formula  symmetry  case  method  remark  result
orthorhombic titanium disilicide  Fddd, no. 70  Ar_Si center, axes labelled so that c > b > a  PBEsol + defect scattering theory  not checked against measurements  residual resistivity in the dilute limit (averaged over directions) 16.6 μΩ cm per at.%
antipolar orthorhombic (Pbca) ZrO2 with Nd on 18.8% of the cation sites and compensating vacancies on 4.69% of the O sites  -  stress-free, one quasi-random Zr26Nd6O61 cell  DFT (PBEsol)  not checked against measurements  energy relative to the monoclinic phase 0.4 meV per formula unit
gas-phase dissociative ionization e⁻ + Mo(NtBu)Cl → MoCl⁺ + NtBu + 2 e⁻  -  -  r2SCAN-D4//ωB97X-D3(BJ)  not checked against measurements  thermochemical threshold energy at 0 K 12.87 eV
the gas-phase reaction Si(OCH3)3(CH2CH2CH3) + SiH3NHSiH3 → Si(OCH3)2(N(SiH3)2)(CH2CH2CH3) + CH3OH  -  second reactant: a molecular model of an imide bridge; surface modeled: silicon nitride  PBE0-D3(BJ)//ωB97X-D3(BJ)  not checked against measurements  activation enthalpy at 298 K (from separated reactants, singlet path) 116.1 kJ/mol
cyclo[C(CHC)CH(O)CHCCHCH] adsorbed on Ru(10-11)  -  -  r2SCAN+rVV10//rev-vdW-DF2  the same calculation in rev-vdW-DF2 missed its lab check  formation energy (against CH4(g), H2O(g) and H2(g)) 7.71 eV
an extra Ru atom in amorphous MgSiO3  -  charge +3, Fermi level at mid-gap, mean over cells' lowest sites  r2SCAN+rVV10 on r2SCAN geometries  not checked against measurements; a learned potential made the glass  solution energy (against bulk Ru) 4.95 eV; solution energy (against a free Ru atom) -1.72 eV
amorphous In-Zn oxide (In:Zn = 1:5)  -  H atom (neighbours Zn at 1.71 Å (which has 3 O), Zn at 1.75 Å (3 O); nearest O at 2.89 and 2.90 Å) at an O vacancy holding one H (charge +1; as H on metal; the missing O was bonded to 4 Zn; nearest metals Zn at 1.8 Å, Zn at 1.8 Å, Zn at 2.4 Å, Zn at 2.9 Å and Zn at 3.1 Å)  LAK on r2SCAN geometries  such values missed their lab check, which had only other elements; a learned potential made the glass  quadrupole coupling C_Q of ²H 0.044 MHz; field-gradient asymmetry η 0.79
S–Cs pair (neutral atoms, isolated)  -  head-on approach along the lowest potential curve found, at the stated c.m. energy  scalar-relativistic PBE0  not checked against measurements  distance of closest approach (at 1 eV) 2.020 Å; distance of closest approach (at 3 eV) 1.908 Å; distance of closest approach (at 10 eV) 1.693 Å; distance of closest approach (at 30 eV) 1.440 Å; distance of closest approach (at 100 eV) 1.140 Å; distance of closest approach (at 300 eV) 0.846 Å
gas-phase reaction Al(CH3)3 + Si(OCH3)(OSiH3)3 → Al(CH3O)(CH3)2 + Si(CH3)(OSiH3)3  -  second reactant: a molecular model of a methoxy group; surface modeled: silica  r2SCAN-D4//ωB97X-D3(BJ)  not checked against measurements  activation enthalpy at 298 K (from separated reactants, singlet path) 10.2 kJ/mol
TiO2 in the rutile structure  -  (100) film clamped to the lattice of IrO2, space group Pnn2  DD-PBE0 on r2SCAN+rVV10 geometries  not checked against measurements  theoretical band gap 3.35 eV
bare Cu(111) surface  -  ordered monolayer of the phosphonic acid C6H7O3P (R-PO(OH)2 → RPO3* + H2, R = phenyl), 3.64 molecules/nm², 1 per cell  rev-vdW-DF2  not checked against measurements  reaction energy per molecule (from the uncoated surface and the gas, negative if favourable) -0.55 eV; reaction energy per area (from the uncoated surface and the gas, negative if favourable) -2.0 eV/nm²; work function of the uncoated surface 5.07 eV
wurtzite GaN with Ca on 4.17% of the cation sites and Ti on 4.17% of the cation sites  -  stress-free, one quasi-random Ga44Ca2Ti2N48 cell, uniform polarization reversal through the layered hexagonal structure  HSE06 on r2SCAN+rVV10 geometries  not checked against measurements  switching barrier 426.2 meV per formula unit